First-principles data

| compound | symmetry | case | theory | remark | result |
|---|---|---|---|---|---|
| bare GaN(10-10) | - | Si atom (bonded to N and 3 C) of intact adsorbed SiMe3(NMe2), coverage 1.01 per nm² | r2SCAN+rVV10 | at best metastable, as a reacted form is lower | bond length Si-N 1.85 Å; shortest bond length Si-C 1.85 Å; longest bond length Si-C 1.88 Å; height above the adsorbate-free surface's top heavy atom 3.2 Å |
| BN | F-43m | Si on B's site next to a vacancy of B, charge -2, Cs symmetry | PBEsol at r2SCAN's lattice | - | bond length Si-N (the shortest at the defect) 1.609 Å |